Calculated properties

According to DD-PBE0 on HSE06 geometries, a complex of a Si-on-Al substitution and a Zr-on-Al substitution (Si_Al–Zr_Al) in corundum (aluminium oxide) (charge +1, spin 1/2, about C1 symmetry, nucleus: Al with 6 O at 1.83 to 2.03 Å, 3.53 Å from the atom with the most spin) (remark: this charge is never the stable one; the isotropic part lacks core polarization) has an isotropic hyperfine parameter a for ²⁷Al of 25.1 MHz and a ²⁷Al dipolar hyperfine coupling b (A∥ = a_iso + 2b) of 1.32 MHz.
According to PBEsol on HSE06 geometries, S on N's site next to a vacancy of N in wurtzite AlN (space group P63mc) (charge +1, spin 1/2, about C1 symmetry, nucleus: Al with 3 N at 1.87 to 1.89 Å, 3.12 Å from the atom with the most spin) (remark: the isotropic part lacks core polarization) has an isotropic hyperfine parameter a for ²⁷Al of 156 MHz and a ²⁷Al dipolar hyperfine coupling b (A∥ = a_iso + 2b) of 12.6 MHz.